[r²SCAN + spin-orbit coupling] cesium sodium chromium oxide Cs3NaCr2O8 (P-3m1): valence spin splitting = 0.00 meV, valence spin splitting coefficient α = 0.00 eV Å, conduction spin splitting = 0.00 meV, conduction spin splitting coefficient α = 0.00 eV Å
[r²SCAN + spin-orbit coupling] thallium yttrium bismuth sulfide Tl2YBiS4 (P2/m): valence spin splitting = 0.00 meV, valence spin splitting coefficient α = 0.00 eV Å, conduction spin splitting = 0.00 meV, conduction spin splitting coefficient α = 0.00 eV Å
[r²SCAN + spin-orbit coupling] Mg3BN3 (P63/m): valence spin splitting = 0.00 meV, valence spin splitting coefficient α = 0.00 eV Å, conduction spin splitting = 0.00 meV, conduction spin splitting coefficient α = 0.00 eV Å
[r²SCAN + spin-orbit coupling] Na4P2Se6 (Cmce): valence spin splitting = 0.00 meV, valence spin splitting coefficient α = 0.00 eV Å, conduction spin splitting = 0.00 meV, conduction spin splitting coefficient α = 0.00 eV Å
[r²SCAN + spin-orbit coupling] mercury iridium sulfide HgIr2S4 (Fd-3m): valence spin splitting = 0.00 meV, valence spin splitting coefficient α = 0.00 eV Å, conduction spin splitting = 0.00 meV, conduction spin splitting coefficient α = 0.00 eV Å
[r²SCAN + spin-orbit coupling] CsRb3Cd2Ge2 (Pm): valence spin splitting = 1 meV, conduction spin splitting = 0.00 meV, conduction spin splitting coefficient α = 0.14 eV Å
[r²SCAN + spin-orbit coupling] vanadium cobalt gallium antimonide V2Co2GaSb (I-42d): valence spin splitting = 0.00 meV, conduction spin splitting = 0.00 meV
[r²SCAN + spin-orbit coupling] Ac(SeO4)Cl (C2/m): valence spin splitting = 0.00 meV, valence spin splitting coefficient α = 0.00 eV Å, conduction spin splitting = 0.00 meV, conduction spin splitting coefficient α = 0.00 eV Å
[r²SCAN + spin-orbit coupling] orthorhombic CsPbBr3: valence spin splitting = 0.00 meV, valence spin splitting coefficient α = 0.00 eV Å, conduction spin splitting = 0.00 meV, conduction spin splitting coefficient α = 0.00 eV Å
[r²SCAN + spin-orbit coupling] rubidium zinc bromide Rb3ZnBr5 (Pnma): valence spin splitting = 0.00 meV, valence spin splitting coefficient α = 0.00 eV Å, conduction spin splitting = 0.00 meV, conduction spin splitting coefficient α = 0.00 eV Å
[r²SCAN + spin-orbit coupling] Mg2V2O7 (C2/c): valence spin splitting = 0.00 meV, valence spin splitting coefficient α = 0.00 eV Å, conduction spin splitting = 0.00 meV, conduction spin splitting coefficient α = 0.00 eV Å
[r²SCAN + spin-orbit coupling] RbAuSeS2 (C2/c): valence spin splitting = 0.00 meV, valence spin splitting coefficient α = 0.00 eV Å, conduction spin splitting = 0.00 meV, conduction spin splitting coefficient α = 0.00 eV Å
[r²SCAN + spin-orbit coupling] Cs2Sr3Cl8 (C2/m): valence spin splitting = 0.00 meV, valence spin splitting coefficient α = 0.00 eV Å, conduction spin splitting = 0.00 meV, conduction spin splitting coefficient α = 0.00 eV Å
[r²SCAN + spin-orbit coupling] Rb3BiO3 (P213): valence spin splitting = 3 meV, conduction spin splitting = 3 meV
[r²SCAN + spin-orbit coupling] C16H15AgN4O3S (P-1): valence spin splitting = 0.00 meV, valence spin splitting coefficient α = 0.00 eV Å, conduction spin splitting = 0.00 meV, conduction spin splitting coefficient α = 0.00 eV Å
[r²SCAN + spin-orbit coupling] SnCl4·5H2O (C2/c): valence spin splitting = 0.00 meV, valence spin splitting coefficient α = 0.00 eV Å, conduction spin splitting = 0.00 meV, conduction spin splitting coefficient α = 0.00 eV Å